Calculated properties

| formula | symmetry | system | method | ionization potential [eV] |
|---|---|---|---|---|
| Ca2Si3O8 | P21/c | (102) surface | DFT-r2SCAN | 4.87 |